With r2SCAN meta-GGA, we obtain for La3AlC (Pm-3m) a total magnetic moment per atom of 0.00 μB per atom.
With r²SCAN+rVV10, we obtain for hexagonal TiIrGa intermetallic (P6<sub>3</sub>/mmc) a total magnetic moment per atom of 0.00 μB per atom.
Calculations on tetragonal Mg<sub>2</sub>IrH<sub>3</sub> (magnesium iridium hydride) (P4/mmm) with r2SCAN meta-GGA yield a total magnetic moment per atom of 0.00 μB per atom.
Calculations on orthorhombic PtSi<sub>2</sub>As<sub>2</sub> (Pmmn) with r2SCAN meta-GGA yield a total magnetic moment per atom of 0.00 μB per atom.
With r²SCAN+rVV10, we obtain for monoclinic KCu<sub>2</sub>Se<sub>2</sub> (potassium copper selenide) (C2/m) a total magnetic moment per atom of 0.00 μB per atom.
Calculations on monoclinic LiYSe<sub>2</sub> (lithium yttrium selenide) (Cm) with r²SCAN+rVV10 yield a total magnetic moment per atom of 0.00 μB per atom.
With r2SCAN meta-GGA, we obtain for LaCu2Sn2 (P4/nmm) a total magnetic moment per atom of 0.00 μB per atom.
With r2SCAN meta-GGA, we obtain for orthorhombic Na<sub>2</sub>PdO<sub>2</sub> (sodium palladium oxide) (Immm) a total magnetic moment per atom of 0.00 μB per atom.
Calculations on orthorhombic ScMo<sub>3</sub>B<sub>4</sub> (scandium molybdenum boride) (Pmm2) with r2SCAN meta-GGA yield a total magnetic moment per atom of 0.00 μB per atom.
Calculations on trigonal MgIBr (P3m1) with rev-vdW-DF2 yield a total magnetic moment per atom of 0.00 μB per atom.
With r2SCAN meta-GGA, we obtain for tetragonal TiNb<sub>10</sub>Cu intermetallic (P4mm) a total magnetic moment per atom of 0.00 μB per atom.
With GGA-PBE, we obtain for orthorhombic TaZnAl intermetallic (Imma) a total magnetic moment per atom of 0.00 μB per atom.
With r2SCAN meta-GGA, we obtain for tetragonal Sb<sub>4</sub>O<sub>5</sub> (I-4m2) a total magnetic moment per atom of 0.00 μB per atom.
With r2SCAN meta-GGA, we obtain for tetragonal Ca<sub>3</sub>BiH<sub>4</sub> (calcium bismuth hydride) (P4/mmm) a total magnetic moment per atom of 0.00 μB per atom.
With r2SCAN meta-GGA, we obtain for orthorhombic Ca<sub>2</sub>BeTiO<sub>5</sub> (calcium beryllium titanium oxide) (Imma) a total magnetic moment per atom of 0.00 μB per atom.
Calculations on hexagonal lanthanum(III) chloride with HSE06 hybrid DFT yield a total magnetic moment per atom of 0.00 μB per atom.
With r2SCAN meta-GGA, we obtain for rhombohedral Li<sub>2</sub>BC (R-3m) a total magnetic moment per atom of 0.00 μB per atom.
Calculations on cubic SrIrPb<sub>3</sub> intermetallic (Pm-3m) with r2SCAN meta-GGA yield a total magnetic moment per atom of 0.00 μB per atom.
Calculations on CdGe(PO4)2 (C2/m) with r2SCAN meta-GGA yield a total magnetic moment per atom of 0.00 μB per atom.
Calculations on cubic Rb<sub>2</sub>AgBiBr<sub>6</sub> (rubidium silver bismuth bromide) (Fm-3m) with r²SCAN+rVV10 yield a total magnetic moment per atom of 0.00 μB per atom.
With GGA-PBEsol, we obtain for orthorhombic ScGaAl<sub>3</sub> intermetallic (Cmmm) a total magnetic moment per atom of 0.00 μB per atom.
Calculations on SrOsB (P4/nmm) with r²SCAN+rVV10 yield a total magnetic moment per atom of 0.00 μB per atom.
Calculations on hexagonal Li<sub>2</sub>PdN (lithium palladium nitride) (P6/mmm) with r2SCAN meta-GGA yield a total magnetic moment per atom of 0.00 μB per atom.
Calculations on orthorhombic ReOs intermetallic (Pnma) with r2SCAN meta-GGA yield a total magnetic moment per atom of 0.00 μB per atom.